Within r2SCAN, S3V2(001) [P-1, triclinic] (top layer a half layer of S, then V, 2 S, 2 V, 2 S, V, 2 S and V) is found to have an outer atoms move out from slab middle (S) of 0.03 Å.